With r²SCAN+rVV10, we obtain for a surface Rh atom (bonded to 9 Rh, and to 2 C of the adsorbate; 0.2 Å above the adsorbate-free surface's top heavy atom) beside intact adsorbed dicobalt hexacarbonyl tert-butylacetylene on bare Rh(111) (coverage 1.01 per nm²) (remark: at best metastable, as a reacted form is lower) a Rh-Rh bond length (min) of 2.72 angstrom, a longest Rh-Rh bond distance of 2.84 angstrom, a shortest Rh–C bond length to the adsorbate of 2.12 angstrom and a longest surface–adsorbate Rh–C bond of 2.14 angstrom.